DFT-HSE06 run on Y3AgZn2 (space group P4/mmm), (110) surface, 5.0 Å film finished: workfunction = 3.27 eV
DFT (LDA) run on Ti2NiAl (space group I4/mmm), (100) surface, 10.3 Å film finished: workfunction = 4.13 eV
DFT-PBEsol run on (100) MgMnSi surface (space group P4/nmm), 5.7 Å film finished: workfunction = 4.21 eV
DFT-HSE06 run on (100) Y2ScIn2 surface (space group P4/mbm), 7.8 Å film finished: workfunction = 3.45 eV
rVV10 run on (100) UIr2Si2 surface (space group P4/nmm), 4.1 Å film (remark: not the ground state) finished: workfunction = 3.73 eV
DFT-HSE06 run on Hf3MnIr2 (space group P4/mmm), (110) surface, 9.2 Å film finished: workfunction = 4.08 eV
HISS run on In2Te, slab cut parallel to the (110) plane, about 12 Å thick, with Ag for the outermost In (remark: doubtful: this k-mesh is coarse for a metal) finished: workfunction = 4.52 eV
DFT-r2SCAN run on NiFe (space group P4/nmm), (100) surface, 4.9 Å film finished: workfunction = 4.30 eV
DFT-PBEsol run on cattierite (CoS2), (001) surface, 10.8 Å film finished: workfunction = 4.84 eV
SOGGA run on (100) ScRhCuSi2 surface (space group I-4m2), 5.7 Å film finished: workfunction = 4.38 eV
HSE03 run on HfVS2Te2, sheet (remark: doubtful: this k-mesh is coarse for a metal) finished: workfunction = 5.72 eV
DFT-r2SCAN run on L12 MnPd3 (space group Pm-3m), (111) surface, 11.1 Å film finished: workfunction = 4.72 eV
DFT-PBEsol run on YNbN2 (space group Pnma), (010) surface, 8.1 Å film finished: workfunction = 3.40 eV
DFT-r2SCAN run on (101) Hf2CN surface (space group I4_1/amd), 8.1 Å film finished: workfunction = 2.29 eV
optPBE-vdW run on HfNb2VC4 (space group I4/mmm), (100) surface, 4.4 Å film finished: workfunction = 3.52 eV
HSEsol run on (111) IrPt3 surface (space group Pm-3m), 13.5 Å film finished: workfunction = 5.84 eV
SCAN+rVV10 run on PtSbSe (space group Pmn21), (110) surface, 9.6 Å film finished: workfunction = 4.85 eV
DFT-PBEsol run on (100) YMnFeGe2 surface (space group I-4m2), 7.8 Å film finished: workfunction = 4.17 eV
DFT-r2SCAN run on (0001) BaMo3Te3 surface (space group P6_3/m), 11.4 Å film finished: workfunction = 3.27 eV
DFT-PBEsol run on (11-20) CoPbO6At surface (space group P312), 7.8 Å film (remark: doubtful: the cell isn't fully relaxed) finished: workfunction = 5.88 eV
DFT-r2SCAN run on (110) Hf3Fe2Cu surface (space group P4/mmm), 8.7 Å film finished: workfunction = 4.20 eV
HISS run on (101) Ti4CoGe3 surface (space group I4/mcm), 11.0 Å film finished: workfunction = 3.97 eV
DFT (LDA) run on (100) CaLa2Ni2 surface (space group Cmmm), 8.3 Å film finished: workfunction = 2.54 eV
HISS+SOC run on (100) Pt2CuGa surface (space group I4/mmm), 7.9 Å film finished: workfunction = 4.95 eV